{"formula": "Cu3SrGe2", "sg": "P63/mmc", "xc": "BEEF-vdW", "electronic DOS in a window of about ±0.4 eV centered on the Fermi energy [states/eV per atom]": 0.393}
{"formula": "cesium tetrafluoroarsenate(III)", "sg": "C2", "case": "(100) surface plane, 11.4 Å film", "xc": "WC", "VBM depth below vacuum [eV]": 6.87}
{"formula": "Ba5Sb4", "sg": "Cmce", "case": "(001) surface plane, 4.5 Å film", "xc": "DFT (LDA)", "calculated direct gap E_g,dir [eV]": 0.991}
{"formula": "Ti11Ca6SbO24", "sg": "Cm", "xc": "DFT (LDA)", "electronic DOS in a window of about ±0.4 eV centered on the Fermi energy [states/eV per atom]": 0.403}